Simulation summary

formula, case, functional, remark, result
amorphous form of InGaZnO4, "Zn atom (bonded to 4 O; 3.32 Å from the defect) at an O vacancy holding two H (charge +2; as one H on metal and a hydroxyl; the missing O was bonded to 2 In and 1 Zn; nearest metals In at 2.0 Å, In at 2.3 Å, Zn at 2.7 Å, Ga at 3.4 Å and Ga at 3.6 Å)", HSE06 on r2SCAN geometries, such values missed their lab check; a learned potential made the glass; the structure isn't a minimum in HSE06, quadrupole coupling C_Q of ⁶⁷Zn -26.9 MHz
amorphous Ga-Zn-O with Ga:Zn = 1:2, "Zn atom (bonded to 4 O at 1.91 to 2.00 Å), quenched structure 2, no defects", HSE06 on r2SCAN geometries, such values missed their lab check; a learned potential made the glass, quadrupole coupling C_Q of ⁶⁷Zn -17.4 MHz
amorphous In-Ga-Zn-O (In:Ga:Zn = 5:1:6), "Zn atom (bonded to 4 O at 1.95 to 2.05 Å), quenched structure 1, no defects", LAK on r2SCAN geometries, such values missed their lab check; a learned potential made the glass, quadrupole coupling C_Q of ⁶⁷Zn 21.6 MHz
amorphous Ga-Zn-O with Ga:Zn = 1:5, "Zn atom (with a share of the trapped electrons; neighbours O at 1.92, 2.01 and 2.16 Å; nearest metal Ga at 2.39 Å; 2.51 Å from the defect) at interstitial H (charge -1; as a hydroxyl; nearest metals Ga at 2.4 Å, Zn at 2.5 Å, Zn at 2.5 Å, Zn at 2.6 Å and Zn at 3.0 Å)", DFT (r2SCAN), "such values missed their lab check; a learned potential made the glass; it may ionize in a larger cell; metals trap two of the electrons, and in HSE06 such forms are almost never as stable as charge +1; includes a lasting rearrangement of the glass", quadrupole coupling C_Q of ⁶⁷Zn -18.8 MHz; field-gradient asymmetry η 0.72
amorphous In-Zn-O with In:Zn = 1:2, "Zn atom (bonded to 4 O; 2.89 Å from the defect) at an O vacancy (charge 0; the missing O was bonded to 2 In and 2 Zn; nearest metals Zn at 1.7 Å, In at 1.8 Å, In at 2.1 Å, Zn at 2.9 Å and Zn at 3.5 Å)", LAK on r2SCAN geometries, such values missed their lab check; a learned potential made the glass; it may ionize in a larger cell, quadrupole coupling C_Q of ⁶⁷Zn -28.6 MHz
amorphous In-Ga-Zn-O (In:Ga:Zn = 1:2:1), "Zn atom (bonded to 4 O; to 5 O without the defect; 2.58 Å from the defect) at an O vacancy holding one H (charge -1; as H on metal; the missing O was bonded to 1 In, 2 Ga and 1 Zn; nearest metals Ga at 1.6 Å, In at 1.8 Å, Ga at 2.1 Å, Zn at 2.6 Å and Zn at 3.6 Å)", LAK on r2SCAN geometries, "such values missed their lab check; a learned potential made the glass; metals trap two of the electrons, and in HSE06 such forms are almost never as stable as charge +1", quadrupole coupling C_Q of ⁶⁷Zn 25.2 MHz
amorphous In-Ga-Zn-O (In:Ga:Zn = 2:1:1), "Zn atom (bonded to 4 O; 3.52 Å from the defect) at an O vacancy (charge +2; the missing O was bonded to 2 In, 1 Ga and 1 Zn; nearest metals In at 2.1 Å, Zn at 2.4 Å, Ga at 2.4 Å, In at 2.7 Å and In at 3.5 Å)", DFT (r2SCAN), such values missed their lab check; a learned potential made the glass; the structure isn't a minimum in HSE06, quadrupole coupling C_Q of ⁶⁷Zn -20.9 MHz; field-gradient asymmetry η 0.43
amorphous In-Zn-O with In:Zn = 1:3, "Zn atom (bonded to 4 O at 1.96 to 2.17 Å), quenched structure 1, no defects", r2SCAN with semicore states, such values missed their lab check; a learned potential made the glass, quadrupole coupling C_Q of ⁶⁷Zn 47.1 MHz
amorphous In-Zn-O with In:Zn = 1:5, "Zn atom (bonded to 5 O; to 4 O without the defect; 1.73 Å from the defect) at an O vacancy (charge +2; the missing O was bonded to 4 Zn; nearest metals Zn at 1.7 Å, Zn at 2.1 Å, Zn at 2.9 Å, Zn at 2.9 Å and Zn at 3.0 Å)", LAK on r2SCAN geometries, such values missed their lab check; a learned potential made the glass, quadrupole coupling C_Q of ⁶⁷Zn 9.3 MHz
amorphous In-Zn-O with In:Zn = 5:1, "Zn atom (bonded to 4 O; 3.36 Å from the defect) at an O vacancy holding two H (charge +2; as one H on metal and a hydroxyl; the missing O was bonded to 3 In; nearest metals In at 2.1 Å, In at 2.1 Å, In at 2.3 Å, In at 3.4 Å and In at 3.6 Å)", LAK on r2SCAN geometries, such values missed their lab check; a learned potential made the glass; includes a lasting rearrangement of the glass, quadrupole coupling C_Q of ⁶⁷Zn 13.2 MHz
amorphous In-Ga-Zn-O (In:Ga:Zn = 3:1:2), "Zn atom (bonded to 4 O; 3.61 Å from the defect) at interstitial H (charge -1; as H on metal; nearest metals Zn at 1.7 Å, In at 2.0 Å, Ga at 2.9 Å, Zn at 2.9 Å and Zn at 3.2 Å)", HSE06 on r2SCAN geometries, such values missed their lab check; a learned potential made the glass; usually not the lowest form at this charge, quadrupole coupling C_Q of ⁶⁷Zn -26.8 MHz
amorphous In-Ga-Zn-O (In:Ga:Zn = 2:2:1), "Zn atom (bonded to 4 O; 3.47 Å from the defect) at interstitial H (charge -1; as a hydroxyl; nearest metals Zn at 2.2 Å, In at 2.5 Å, In at 2.6 Å, Ga at 2.7 Å and Zn at 2.7 Å)", LAK on r2SCAN geometries, "such values missed their lab check; a learned potential made the glass; metals trap two of the electrons, and in HSE06 such forms are almost never as stable as charge +1; includes a lasting rearrangement of the glass", quadrupole coupling C_Q of ⁶⁷Zn -17.6 MHz